First-principles data

With r²SCAN, we obtain for interstitial H near the Si(001)/Al₂O₃ interface (0.8 Å into amorphous Al₂O₃ from interface 2 (lower Si(001)/Al₂O₃ interface), bonded to 1 O at charge +1 and to 1 Si at charge -1) (remark: one site in one model; one charge is only metastable; the defect moves or rebonds away from this site; its depth differs with its charge; the same calculation in HSE06 missed its lab check) a thermodynamic charge-state transition energy (0/-1) from the top of the silicon valence band of -1.08 eV.